Formula, System, Method, Remark, ν̃_harm [1/cm]
amorphous SiO2 with 4.1 OH per nm², "band of the bend of OH bonded to Si (mixed with the motion of the slab's own bonds; the 3rd highest in wavenumber of 3 such; one mode per cell) at the reacting site before the step O-H* + O-Hf(OH)3* → (O)2Hf(OH)2* + H2O (earlier: HfCl4 binds at O-H and loses Cl as HCl, then H2O replaces the grafted group's Cl with OH, releasing HCl (three times)), 1.5 nm² cell", r2SCAN+rVV10, "such values missed their lab check in r2SCAN+rVV10; one small patch, and a learned potential made the glass", 851